Computed values

Q: What does r2SCAN give for Ti<sub>2</sub>CN (R-3m)?
A: The highest phonon frequency ω<sub>max</sub> is 717 cm⁻¹, the average phonon frequency is 423 cm⁻¹, the Debye temperature from the first moment of the phonon density of states is 811 K, the width of the widest forbidden frequency range between phonon bands is 41 cm⁻¹, the ZPVE is 78.6 meV/atom and the specific heat c<sub>v</sub> at 298 K is 0.579 J g⁻¹ K⁻¹.

Task: estimate the r2SCAN result for double perovskite Ca<sub>2</sub>AlTaO<sub>6</sub>.
Answer: highest phonon frequency ω<sub>max</sub> 851 cm⁻¹, average phonon frequency 373 cm⁻¹, Debye temperature from the first moment of the phonon density of states 715 K, width of the widest forbidden frequency range between phonon bands 102 cm⁻¹, ZPVE 69.3 meV/atom and specific heat c<sub>v</sub> at 298 K 0.489 J g⁻¹ K⁻¹

Q: What does r2SCAN give for Sc<sub>6</sub>ReO<sub>12</sub> (R-3)?
A: The highest phonon frequency ω<sub>max</sub> is 813 cm⁻¹, the average phonon frequency is 371 cm⁻¹, the Debye temperature from the first moment of the phonon density of states is 712 K, the width of the widest forbidden frequency range between phonon bands is 59 cm⁻¹, the ZPVE is 69.0 meV/atom and the specific heat c<sub>v</sub> at 298 K is 0.553 J g⁻¹ K⁻¹.

Q: What does r2SCAN+rVV10 give for RhTeCl (C2/m)?
A: The highest phonon frequency ω<sub>max</sub> is 265 cm⁻¹, the highest Γ-point LO phonon wavenumber is 258 cm⁻¹, the average phonon frequency is 167 cm⁻¹, the Debye temperature from the first moment of the phonon density of states is 320 K, the width of the widest forbidden frequency range between phonon bands is 0 cm⁻¹ and the ZPVE is 31.0 meV/atom.